Simulation summary

| formula | symmetry | method | formation energy per atom [eV atom⁻¹] |
|---|---|---|---|
| AgGe₂Na₅S₇ | No. 15 | r2SCAN | -0.97 |